DFT results

LAK on r²SCAN geometries predicts that an In atom (neighbours O at 2.11, 2.15, 2.16, 2.19, 2.27 and 2.35 Å; nearest metal In at 3.14 Å; 4.57 Å from the defect) at an O vacancy holding one H (charge 0; as H on metal; the missing O was bonded to 2 In and 2 Zn; nearest metals Zn at 1.8 Å, Zn at 2.0 Å, Ga at 3.3 Å, In at 3.3 Å and In at 3.4 Å) in reduced-density amorphous InGaZnO4 (ρ = 5.24 g cm⁻³) (remark: a learned potential made the glass; it may ionize in a larger cell; this form is never the stable one in HSE06) has a s contribution to the local spin moment in the PAW sphere of 0.004 electrons, an on-site p spin magnetisation within the PAW radius of 0.000 electrons and a l = 2 spin population in the atom's PAW augmentation sphere of 0.000 electrons.
r2SCAN meta-GGA predicts that an O atom (neighbours Ga at 1.79 Å (which has 3 O), In at 2.04 Å (4 O), Zn at 2.09 Å (3 O); 1.66 Å from the defect) at an O vacancy holding one H (charge 0; as H on metal; the missing O was bonded to 1 Ga and 2 Zn; nearest metals Zn at 1.6 Å, Zn at 2.0 Å, Ga at 2.3 Å, In at 3.1 Å and Ga at 3.4 Å) in amorphous indium gallium zinc oxide with an atomic ratio of In:Ga:Zn = 5:1:3 (remark: a learned potential made the glass; it may ionize in a larger cell; this form is never the stable one in HSE06) has a s contribution to the local spin moment in the PAW sphere of 0.007 electrons and an on-site p spin magnetisation within the PAW radius of 0.064 electrons.
LAK on r²SCAN geometries gives an In atom (neighbours O at 2.10, 2.15, 2.16, 2.20, 2.25 and 2.32 Å; nearest metal In at 3.14 Å; 4.61 Å from the defect) at an O vacancy holding one H (charge 0; as H on metal; the missing O was bonded to 1 In and 3 Zn; nearest metals Zn at 2.0 Å, Zn at 2.0 Å, In at 2.2 Å, Zn at 2.8 Å and In at 3.0 Å) in amorphous In-Ga-Zn oxide (In:Ga:Zn = 3:1:1) (remark: a learned potential made the glass; it may ionize in a larger cell; this form is never the stable one in HSE06) a s contribution to the local spin moment in the PAW sphere of 0.003 electrons, an on-site p spin magnetisation within the PAW radius of 0.002 electrons and a l = 2 spin population in the atom's PAW augmentation sphere of 0.002 electrons.
r2SCAN meta-GGA predicts that a Zn atom (neighbours O at 1.87, 1.91 and 1.96 Å; nearest metal Ga at 3.02 Å; 2.51 Å from the defect) at an O vacancy with one H 2.2 Å away (charge 0; as H on metal; the missing O was bonded to 2 Ga and 1 Zn; the metals nearest to the vacant site are Ga at 1.9 Å, Zn at 2.5 Å, Ga at 2.7 Å, Zn at 3.1 Å and Zn at 3.2 Å) in amorphous In-Ga-Zn oxide (In:Ga:Zn = 1:1:2) (remark: a learned potential made the glass; this form is never the stable one in HSE06) has a s contribution to the local spin moment in the PAW sphere of 0.005 electrons, an on-site p spin magnetisation within the PAW radius of 0.009 electrons and a l = 2 spin population in the atom's PAW augmentation sphere of 0.008 electrons.
HSE06 on r²SCAN geometries predicts that an H atom (neighbours Zn at 1.67 Å (which has 3 O), Zn at 1.82 Å (3 O); nearest O at 2.52 and 2.82 Å) at an O vacancy holding one H (charge 0; as H on metal; the missing O was bonded to 1 Ga and 3 Zn; nearest metals Zn at 1.8 Å, Zn at 1.9 Å, Ga at 1.9 Å, Ga at 2.9 Å and Zn at 3.0 Å) in amorphous Ga-Zn oxide (Ga:Zn = 1:1) (remark: a learned potential made the glass; it may ionize in a larger cell; this form is never the stable one in HSE06) has a s contribution to the local spin moment in the PAW sphere of 0.040 electrons.
r2SCAN meta-GGA gives an O atom (neighbours Ga at 1.84 Å (which has 4 O), In at 2.10 Å (5 O), In at 2.12 Å (6 O); 3.93 Å from the defect) at an O vacancy holding one H (charge 0; as H on metal; the missing O was bonded to 1 In and 2 Ga; nearest metals Ga at 1.7 Å, Ga at 1.9 Å, Ga at 3.0 Å, Ga at 3.2 Å and In at 3.3 Å) in a-InGaO (In:Ga = 1:2) (remark: a learned potential made the glass; it may ionize in a larger cell; this form is never the stable one in HSE06) a s contribution to the local spin moment in the PAW sphere of 0.006 electrons and an on-site p spin magnetisation within the PAW radius of 0.039 electrons.
r2SCAN meta-GGA gives a Zn atom (neighbours O at 1.94, 1.95 and 1.98 Å; nearest metal Ga at 3.01 Å; 1.77 Å from the defect) at an O vacancy (charge +1; the missing O was bonded to 2 Ga and 1 Zn; nearest metals Ga at 1.6 Å, Zn at 1.8 Å, Ga at 3.1 Å, Zn at 3.3 Å and Ga at 3.5 Å) in a-GaZnO (Ga:Zn = 2:1) (remark: a learned potential made the glass; this form is never the stable one in HSE06) a s contribution to the local spin moment in the PAW sphere of 0.041 electrons, an on-site p spin magnetisation within the PAW radius of 0.035 electrons and a l = 2 spin population in the atom's PAW augmentation sphere of 0.003 electrons.
HSE06 on r²SCAN geometries predicts that an In atom (neighbours O at 2.08, 2.12, 2.29 and 2.33 Å; nearest metal Ga at 3.09 Å; 3.02 Å from the defect) with the most spin in its sphere at an O vacancy holding one H (charge 0; as H on metal; the missing O was bonded to 1 In and 2 Ga; nearest metals Ga at 1.7 Å, Ga at 2.1 Å, In at 3.0 Å, Ga at 3.2 Å and Ga at 3.3 Å) in amorphous indium gallium zinc oxide with an atomic ratio of In:Ga:Zn = 1:4:1 (remark: a learned potential made the glass; it may ionize in a larger cell; this form is never the stable one in HSE06) has a s contribution to the local spin moment in the PAW sphere of 0.262 electrons, an on-site p spin magnetisation within the PAW radius of 0.076 electrons and a l = 2 spin population in the atom's PAW augmentation sphere of 0.004 electrons.